Calculated properties

Compound; System; Theory; Remark; Base-10 logarithm of the forward reaction rate constant (s⁻¹) from the adsorbed complex at 300 °C; Base-10 logarithm of the forward reaction rate constant (s⁻¹) from the adsorbed complex at 400 °C
low-cristobalite SiO2(101) carrying 4.9 single (Q³) SiOH groups per 100 Å²; "reaction O-SiI3* + H2O → O-SiI2(OH)* + HI (co-reactant's ligand exchange; following O-H* + SiI4 → O-SiI3* + HI; the grafted Si is bonded to one O of the surface), 1.63 nm² cell"; transition-state theory on rev-vdW-DF2//r²SCAN+rVV10; r2SCAN+rVV10 missed its lab check on barriers; 4.6; 5.6